CaCu<sub>2</sub> (#74) by DFT-PBEsol → polycrystalline longitudinal sound velocity 4.509 km s⁻¹, isotropic aggregate V<sub>S</sub> 2.357 km s⁻¹, Debye characteristic temperature from elastic data 301.1 K
Co<sub>5</sub>Ti (#65) by DFT-PBEsol → polycrystalline longitudinal sound velocity 6.460 km s⁻¹, isotropic aggregate V<sub>S</sub> 3.482 km s⁻¹, Debye characteristic temperature from elastic data 521.4 K
Ce<sub>3</sub>FeN (#221) by MACE-MPA-0 (machine-learned potential) (remark: not the ground state) → polycrystalline longitudinal sound velocity 3.578 km s⁻¹, isotropic aggregate V<sub>S</sub> 1.649 km s⁻¹, Debye characteristic temperature from elastic data 196.2 K
As<sub>2</sub>B<sub>3</sub>N (#36) by GFN1-xTB (tight binding) → polycrystalline longitudinal sound velocity 9.159 km s⁻¹, isotropic aggregate V<sub>S</sub> 5.790 km s⁻¹, Debye characteristic temperature from elastic data 869.9 K
Ru4CuPtAl6 intermetallic (C2/m) by DFT-PBEsol → polycrystalline longitudinal sound velocity 6.481 km s⁻¹, isotropic aggregate V<sub>S</sub> 3.709 km s⁻¹, Debye characteristic temperature from elastic data 519.0 K
PbGe5SiC (Pmm2) by DFT-PBEsol → polycrystalline longitudinal sound velocity 4.568 km s⁻¹, isotropic aggregate V<sub>S</sub> 2.628 km s⁻¹, Debye characteristic temperature from elastic data 315.4 K
Mg6Bi2N (Fm-3m) by PET-OMAD-S (machine-learned potential) → polycrystalline longitudinal sound velocity 3.651 km s⁻¹, isotropic aggregate V<sub>S</sub> 1.679 km s⁻¹, Debye characteristic temperature from elastic data 206.8 K
Cl<sub>3</sub>PSr<sub>3</sub> (#221) by PET-OMAD-S (machine-learned potential) → polycrystalline longitudinal sound velocity 4.561 km s⁻¹, isotropic aggregate V<sub>S</sub> 2.680 km s⁻¹, Debye characteristic temperature from elastic data 284.1 K
ordered Zr<sub>0.25</sub>Ti<sub>1.75</sub>N (#44) by DFT-PBEsol → polycrystalline longitudinal sound velocity 8.358 km s⁻¹, isotropic aggregate V<sub>S</sub> 4.747 km s⁻¹, Debye characteristic temperature from elastic data 676.9 K
Ir<sub>4</sub>MgY (#216) by PET-OMat-S (machine-learned potential) → polycrystalline longitudinal sound velocity 4.553 km s⁻¹, isotropic aggregate V<sub>S</sub> 2.239 km s⁻¹, Debye characteristic temperature from elastic data 288.6 K
CHfN<sub>2</sub>Ti<sub>6</sub>Zr<sub>2</sub> (#8) by DFT-PBEsol → polycrystalline longitudinal sound velocity 6.376 km s⁻¹, isotropic aggregate V<sub>S</sub> 3.666 km s⁻¹, Debye characteristic temperature from elastic data 493.1 K
SrCa2Te2Se (C2/m) by DFT-PBEsol (remark: doubtful: it relaxed to a cell whose proportions differ from the given one's by over 8%) → polycrystalline longitudinal sound velocity 4.120 km s⁻¹, isotropic aggregate V<sub>S</sub> 2.415 km s⁻¹, Debye characteristic temperature from elastic data 254.6 K
FeNi<sub>6</sub>Sb (#65) by DFT-PBEsol → polycrystalline longitudinal sound velocity 5.692 km s⁻¹, isotropic aggregate V<sub>S</sub> 2.862 km s⁻¹, Debye characteristic temperature from elastic data 423.2 K
Ti2N (Cmcm) by DFT-PBEsol → polycrystalline longitudinal sound velocity 7.934 km s⁻¹, isotropic aggregate V<sub>S</sub> 4.625 km s⁻¹, Debye characteristic temperature from elastic data 669.2 K
AgCu<sub>2</sub> (#227) by PET-OMat-S (machine-learned potential) → polycrystalline longitudinal sound velocity 4.223 km s⁻¹, isotropic aggregate V<sub>S</sub> 2.055 km s⁻¹, Debye characteristic temperature from elastic data 285.4 K
HfNbNi (#46) by DFT-PBEsol → polycrystalline longitudinal sound velocity 4.586 km s⁻¹, isotropic aggregate V<sub>S</sub> 2.050 km s⁻¹, Debye characteristic temperature from elastic data 272.4 K
VWNbC3 (Imm2) by DFT-PBEsol → polycrystalline longitudinal sound velocity 7.881 km s⁻¹, isotropic aggregate V<sub>S</sub> 4.583 km s⁻¹, Debye characteristic temperature from elastic data 701.8 K
Cl<sub>6</sub>KV (#216) by MACE-MPA-0 (machine-learned potential) → polycrystalline longitudinal sound velocity 2.147 km s⁻¹, isotropic aggregate V<sub>S</sub> 1.133 km s⁻¹, Debye characteristic temperature from elastic data 120.7 K
AuPtSr<sub>8</sub> (#12) by DFT-PBEsol → polycrystalline longitudinal sound velocity 2.451 km s⁻¹, isotropic aggregate V<sub>S</sub> 1.303 km s⁻¹, Debye characteristic temperature from elastic data 122.1 K
ordered InAs<sub>0.25</sub>P<sub>0.25</sub>Sb<sub>0.5</sub> (#82) by MACE-MPA-0 (machine-learned potential) → polycrystalline longitudinal sound velocity 3.651 km s⁻¹, isotropic aggregate V<sub>S</sub> 1.867 km s⁻¹, Debye characteristic temperature from elastic data 196.7 K
ordered Ba<sub>0.5</sub>Sr<sub>0.5</sub>WO<sub>4</sub> (#82) by optPBE-vdW → polycrystalline longitudinal sound velocity 4.060 km s⁻¹, isotropic aggregate V<sub>S</sub> 2.159 km s⁻¹, Debye characteristic temperature from elastic data 283.5 K
In3Al2P5 (Imm2) by DFT-PBEsol → polycrystalline longitudinal sound velocity 5.599 km s⁻¹, isotropic aggregate V<sub>S</sub> 3.061 km s⁻¹, Debye characteristic temperature from elastic data 356.1 K
Ge<sub>3</sub>Ru<sub>4</sub>Zr (#229) by hybrid DFT (HSE06) → polycrystalline longitudinal sound velocity 6.026 km s⁻¹, isotropic aggregate V<sub>S</sub> 3.139 km s⁻¹, Debye characteristic temperature from elastic data 432.2 K
ordered Mg<sub>0.5</sub>Hg<sub>0.5</sub>S (#115) by DFT-PBEsol → polycrystalline longitudinal sound velocity 4.007 km s⁻¹, isotropic aggregate V<sub>S</sub> 1.819 km s⁻¹, Debye characteristic temperature from elastic data 212.2 K
ordered CaZn<sub>2</sub>Al<sub>0.5</sub>Ga<sub>1.5</sub> (#21) by DFT (r2SCAN) → polycrystalline longitudinal sound velocity 4.696 km s⁻¹, isotropic aggregate V<sub>S</sub> 2.642 km s⁻¹, Debye characteristic temperature from elastic data 329.4 K
AlIr<sub>2</sub>Mg<sub>2</sub> (#71) by DFT-PBEsol → polycrystalline longitudinal sound velocity 4.633 km s⁻¹, isotropic aggregate V<sub>S</sub> 2.435 km s⁻¹, Debye characteristic temperature from elastic data 317.1 K
AsPtSc (#216) by PET-OMAD-S (machine-learned potential) → polycrystalline longitudinal sound velocity 4.438 km s⁻¹, isotropic aggregate V<sub>S</sub> 2.223 km s⁻¹, Debye characteristic temperature from elastic data 278.7 K
AgCuMg<sub>2</sub>Sb<sub>2</sub> (#115) by DFT-PBEsol → polycrystalline longitudinal sound velocity 4.240 km s⁻¹, isotropic aggregate V<sub>S</sub> 2.189 km s⁻¹, Debye characteristic temperature from elastic data 264.3 K
Hf<sub>3</sub>MgN<sub>4</sub> (#221) by PET-MAD-S 1.6 (machine-learned potential) → polycrystalline longitudinal sound velocity 6.483 km s⁻¹, isotropic aggregate V<sub>S</sub> 3.923 km s⁻¹, Debye characteristic temperature from elastic data 575.5 K
AlNbV (#74) by DFT-PBEsol → polycrystalline longitudinal sound velocity 6.656 km s⁻¹, isotropic aggregate V<sub>S</sub> 3.561 km s⁻¹, Debye characteristic temperature from elastic data 477.6 K
Mo<sub>3</sub>Rh (#223) by SevenNet-0 (machine-learned potential) → polycrystalline longitudinal sound velocity 5.992 km s⁻¹, isotropic aggregate V<sub>S</sub> 2.615 km s⁻¹, Debye characteristic temperature from elastic data 352.5 K
TlInTi2O7 (C2) by DFT-PBEsol → polycrystalline longitudinal sound velocity 5.515 km s⁻¹, isotropic aggregate V<sub>S</sub> 2.536 km s⁻¹, Debye characteristic temperature from elastic data 352.3 K